First-principles data

* Ta₄SiC₂ (P6₃/mmc): r2SCAN meta-GGA K0 254 GPa
* MgK₆O₄ (P6₃mc): r2SCAN+rVV10 K0 42 GPa
* Pb₆GeO₈ (F4̄3m): r2SCAN meta-GGA K0 32 GPa
* WIn₆O₁₂ (R3̄): r2SCAN meta-GGA K0 174 GPa
* ZrMoSi (Pnma): DFT-LDA K0 200 GPa
* GaPtMg₂ (P6₃/mmc): r2SCAN+rVV10 K0 100 GPa
* Sc₅Sb₄Te (I4/m): r2SCAN+rVV10 K0 72 GPa
* Y3Cu2Ga (P-3m1): r2SCAN+rVV10 K0 76 GPa
* Co7Pt (Fm-3m): DFT (PBEsol) K0 241 GPa
* BeMg₃Se₄ (I4̄2m): r2SCAN+rVV10 K0 57 GPa
* Si₃C (P4̄m2): r2SCAN meta-GGA K0 131 GPa
* SnAlTi₆ (P6̄m2): r2SCAN+rVV10 K0 126 GPa
* Mo₂MgO₄ (Fd3̄m): r2SCAN+U K0 158 GPa
* La5W2O12 (C2/m): r2SCAN meta-GGA K0 150 GPa
* Al₂Sr₃N₄ (Pnna): r2SCAN meta-GGA K0 94 GPa
* OsNiLa₂O₆ (R3̄): r2SCAN meta-GGA K0 182 GPa
* Au₃Pd₂Sr₃ (Cmcm): r2SCAN meta-GGA K0 41 GPa
* Gd₂SbO₂ (I4/mmm): r2SCAN meta-GGA K0 76 GPa
* Ti₃AlRbO₈ (Cm): r2SCAN meta-GGA K0 154 GPa
* Y10Sn3Te3 (P-62m): r2SCAN meta-GGA K0 64 GPa
* TiTeS (P3m1): r2SCAN+rVV10 K0 33 GPa
* IrV3O9 (C2/c): r2SCAN meta-GGA K0 47 GPa
* Gd₃B₂N₄ (Immm): r2SCAN meta-GGA K0 165 GPa
* GaZn₃Zr₂ (Fmmm): r2SCAN meta-GGA K0 118 GPa
* Pd₉Mn₂Nb (P4/mmm): r2SCAN meta-GGA K0 174 GPa
* TbPtSn (P-62m): r2SCAN meta-GGA K0 120 GPa
* BaPbGeO4 (P212121): r2SCAN meta-GGA K0 53 GPa
* Ga₃Co₂Ti₃ (P4/mmm): r2SCAN meta-GGA K0 136 GPa
* ordered CaMg₀.₅Zn₁.₅ (R3̄m): r2SCAN+rVV10 K0 47 GPa
* Y4TiSi2O9F6 (Cmcm): r2SCAN+rVV10 K0 140 GPa
* Ni₄LaSb₃O₁₂ (P1): r2SCAN meta-GGA K0 125 GPa
* Zn3(AsO4)2 (P21/c): r2SCAN+rVV10 K0 77 GPa